Calculated properties

## CrO [P42/mmc, #131], +1.6% biaxial strain in the (001) plane, other dimensions held
r2SCAN results
largest local magnetic moment (spin contribution): 3.427 μB
E_strain: 4.694 meV atom⁻¹
mean in-plane normal stress in the tension-positive convention: 4.305 GPa

## SrCaSn2O6 [P4/mmm]
vdW-DF-cx results
formation energy from the elements: -2.3 eV per atom

## ScMn2Sb2 [P-3m1], +1.2% biaxial strain in the (0001) plane
AM05 results
density of states within about 0.2 eV of the Fermi energy: 0.801 states/eV per atom
largest local magnetic moment (spin contribution): 3.404 μB

## PdAgCuSb [P3m1, #156]
PET-OMAD-S (machine-learned potential) results
mean atomic volume: 17 Å³ per atom

## In2GaAlSb4 [P-4m2], +2% uniaxial strain along [001]
PBE0 results
computed lowest direct bandgap: 1.256 eV

## Ir2CoSn7 [I4/mmm, #139]
PBE results
formation energy from the elements: -0.2 eV per atom

## Ga6PAs5 [Cm, #8]
PBE results
minimum distance from Ga to its nearest neighbors: 2.404 Å
longest center-to-vertex distance in the Ga coordination polyhedron: 2.497 Å

## K2PO3F [Pnma, #62], +2.4% uniaxial strain along [100]
LAK results
computed E_gap: 5.0 eV

## SrRuO3 [Imma, #74]
revPBE results
magnetization M: 0.4 Bohr magnetons per atom
expt.: SrRuO3 (orthorhombic): saturation moment per atom 0.28 μB (low temperature)

## InSe, 2D form, +2% uniaxial strain along a shortest lattice vector
PBE results
computed lowest direct bandgap: 1.713 eV

## ordered Cd0.2Zn0.8Se [R3m, #160], -1.5% biaxial strain in the (0001) plane
PBEsol results
electron effective mass: 0.08 mₑ

## CsKHCl [P4mm, #99]
PBEsol results
bulk modulus B0: 13 GPa

## AlBN2 [P3m1, #156], at 20 GPa
PBE results
mean atomic volume: 8 Å³ per atom

## TiO2 [P42/nmc], on the lattice of ZrO2
GW (G0W0 from PBE) results
computed E_gap: 2.8 eV
expt.: unstrained TiO2 (anatase, I41/amd): band gap 3.3 eV

## CaYSbS [P4/mmm, #123]
rev-vdW-DF2 results
min. optical phonon freq. at Γ (imag. as negative): 22.98 cm^-1

## MgCo2O4 [Pmmn, #59], -1.2% biaxial strain in the (100) plane
PET-OMAD-S (machine-learned potential) results
E_strain: 3.013 meV atom⁻¹
mean in-plane normal stress in the tension-positive convention: -4.353 GPa